{"compound": "TiS2", "space_group": "P-3m1", "system": "sheet, 1 layer", "method": "r2SCAN+rVV10", "formation enthalpy [eV/atom]": -1.5}